First-principles data

Compound  Symmetry  Case  Theory  Electron affinity χ [eV]
Ga2Al2SbAs3  R3m  (11-20) surface, 6.2 Å film  GGA-PBE  4.77